Q: What does RPBE ΔSCF on r²SCAN+rVV10 geometries give for a surface Ru atom (bonded to H and 9 Ru, and to S of the adsorbate; 0.1 Å above the adsorbate-free surface's top heavy atom) beside reacted MeSH (split into CH3S (on Ru) and H (on Ru)) on bare Ru(0001) (coverage 0.99 per nm²) (remark: its lab check passed, but had no case like this; other products may be lower)?
A: The Ru 3d5/2 core-level binding energy (CLBE, Fermi-level reference, aligned to one measured peak) is 279.79 eV and the Ru 3d5/2 BE shift from the substrate signal is -0.20 eV.

Task: estimate the r²SCAN ΔSCF on r²SCAN+rVV10 geometries result for a surface Ru atom (bonded to 6 Al and 4 Ru, and to S of the adsorbate; 0.1 Å above the adsorbate-free surface's top heavy atom; one of 2 alike) beside reacted COS (split into CO (on Ru) and S (on Al and Ru)) on bare, unpassivated (110) RuAl (θ = 1.00 nm⁻²) (remark: its lab check passed, but had no case like this; its calibration, in a metal, may not carry over; other products may be lower).
Answer: Ru 3d5/2 core-level binding energy (CLBE, Fermi-level reference, aligned to one measured peak) 278.99 eV